According to r2SCAN+rVV10, P-31m SrSb2O6(10-12) on Pm-3m SrTiO3(100) has a work of separation per unit area of 1.54 J m⁻², a smallest cross-interface atomic separation of 1.93 Å and an interface dipole of 0.363 eV.